{"formula": "gas-phase dissociative electron attachment e⁻ + PH2(NEt2) → PH2⁻ + NEt2", "xc": "B2GP-PLYP-D3(BJ)//ωB97X-D3(BJ)", "remark": "not checked against measurements", "thermochemical threshold energy at 0 K [eV]": 1.60}
{"formula": "β-Si3N4", "sg": "P63/m", "case": "C on Si's site, charge -2, atom: C with 3 N at 1.51 to 1.53 Å and 1 Si at 1.94 Å, part of the defect", "xc": "PBEsol ΔSCF on r²SCAN geometries", "remark": "such values missed their lab check", "core-level C 1s binding-energy shift (relative to C on Si's site at charge 0) [eV]": -4.31}